Computed values

According to r2SCAN-D4//ωB97X-D3(BJ), the InI⁺ + F + 2e⁻ channel in electron ionization of gaseous InFI (remark: not checked against measurements) has an E_th (thermochemical, 0 K) of 11.79 eV.